First-principles data

compound & space group & system & theory & remark & result \\
\hline
NiSi2 & Fm-3m & Nb on Si's site & DFT-r2SCAN & - & Bader charge of Nb 1.16 e; magnetic moment of Nb 0 μB; relaxation volume 7.5 Å³; shortest Nb-Ni distance 2.46 Å; shortest Nb-Si distance 2.70 Å \\
zirconium carbide ZrC & Fm$\bar{3}$m, no. 225 & niobium in an interstitial position ($\mathrm{Nb_{i}}$) & DFT-r2SCAN & - & Bader charge of Nb 1.22 e; magnetic moment of Nb 0 μB; relaxation volume 27.4 Å³; shortest Nb-C distance 2.03 Å; shortest Nb-Zr distance 2.49 Å \\
an extra Nb atom in amorphous Ni50Ta50 & - & relaxed from the largest voids, mean over sites & DFT-r2SCAN & a learned potential made the glass & Bader charge of Nb (at rest) 0.58 e; Bader volume of Nb (at rest) 15.4 Å³; magnetic moment of Nb (at rest) 0 μB; distance from Nb to its nearest atom (at rest) 2.53 Å \\
cobalt silicide CoSi$_{2}$ & Fm$\bar{3}$m, no. 225 & silicon-site niobium ($\mathrm{Nb_{Si}}$) & DFT-r2SCAN & - & Bader charge of Nb 1.26 e; magnetic moment of Nb 0 μB; relaxation volume 8.8 Å³; shortest Nb-Co distance 2.36 Å; shortest Nb-Si distance 2.72 Å \\